Calculated properties

## AlGaP2 [P-3m1]
PBE+D3(BJ) results
density of states within about 0.2 eV of the Fermi level: 0.306 states/eV per atom

## HfSn2 [P6_222]
PBE results
density of states within about 0.2 eV of the Fermi level: 0.423 states/eV per atom

## bismuth orthovanadate (BiVO4) [Cmmm], with the lattice vectors of InVO4
PBEsol results
remark: doubtful
density of states within about 0.2 eV of the Fermi level: 0.133 states/eV per atom

## GeSSe [P21/m]
r2SCAN+rVV10 results
remark: doubtful
density of states within about 0.2 eV of the Fermi level: 0.058 states/eV per atom

## iridium (Ir)
PBE results
density of states within about 0.2 eV of the Fermi level: 0.958 states/eV per atom
mean Fermi velocity: 7.620 10⁵ m/s
shear modulus (Hill average): 220.3 GPa
Young's modulus (Hill average): 546.0 GPa
elastic constant C11: 583.1 GPa
elastic constant C12: 231.9 GPa
measured: shear modulus = 210 GPa (fcc, 298 K, annealed), Young's modulus = 524 GPa (fcc), C11 = 600 GPa (fcc, single crystal, 298 K), C12 = 242 GPa (fcc, 298 K)

## NbMoN2 [P-3m1]
PBEsol results
density of states within about 0.2 eV of the Fermi level: 0.390 states/eV per atom
mean Fermi velocity: 6.155 10⁵ m/s

## Ga3AlN3P [P3m1], strained +4.5% in shear between [0001] and [1-100]
SCAN results
density of states within about 0.2 eV of the Fermi level: 0.054 states/eV per atom

## PtCoCuAl [Pmmm], external pressure of 9 GPa
PBEsol results
density of states within about 0.2 eV of the Fermi level: 0.841 states/eV per atom
spin polarisation near the Fermi level: -64.91 %
largest spin moment on one atom: 0.749 μB

## CoTaS4 [P-6m2], at 0.5 GPa
SCAN results
density of states within about 0.2 eV of the Fermi level: 0.689 states/eV per atom

## MnAl [Pm-3m], on the lattice of MnFe
optB86b-vdW results
density of states within about 0.2 eV of the Fermi level: 1.023 states/eV per atom
mean Fermi velocity: 3.010 10⁵ m/s
spin polarisation near the Fermi level: -80.87 %
largest spin moment on one atom: 1.650 μB
measured: unstrained MnAl (τ, P4/mmm): ordered moment = 1.94 μB (for Mn)

## MoZrS4 [Cmmm]
GFN1-xTB (tight binding) results
remark: doubtful: it relaxed to a cell whose proportions differ from the given one's by over 8%
density of states within about 0.2 eV of the Fermi level: 1.380 states/eV per atom

## Sn2PbSi [P3m1], on the lattice of Sn2GeSi
r2SCAN+rVV10 results
density of states within about 0.2 eV of the Fermi level: 0.142 states/eV per atom